Simulation summary

LAK on r²SCAN geometries run on a-InGaZnO₄ at a low density of 4.75 g/cm³, In atom (bonded to 4 O and 1 H; to 5 O without the defect; 2.23 Å from the defect) at an O vacancy holding one H (charge -1; as H on metal; the missing O was bonded to 2 In and 1 Ga; nearest metals Ga at 1.8 Å, In at 2.2 Å, Zn at 2.7 Å, Ga at 3.0 Å and In at 3.2 Å) (remark: such values missed their lab check, which had only other elements; a learned potential made the glass; it may ionize in a larger cell; metals trap two of the electrons, and in HSE06 such forms are almost never as stable as charge +1) finished: ¹¹⁵In quadrupolar coupling constant C_Q = 243 MHz